Computed values

## TiN on Cd2SeTe(001)
r2SCAN with HSE06 band edges results
remark: this method failed a lab check: a barrier's change between two contacts on one III–V crystal; this method failed a lab check: a barrier's change between two nitrides or other such compounds on Si or Ge
n-type Schottky barrier: 0.140 eV
p-type Schottky barrier: 0.957 eV

## Im-3m Na(100) on P-6m2 MoP(10-11)
r2SCAN+rVV10 results
interfacial work of separation: 1.39 J m-2
d_min (film–substrate): 2.75 Å
contact potential Vc: -1.75 eV